DFT results

Compound, System, Method, Expectation value of S² (1.2 Å apart)
free pair of neutral hydrogen and lithium atoms, "spin-polarized (unrestricted), lowest state found", scalar-relativistic r²SCAN, 0.00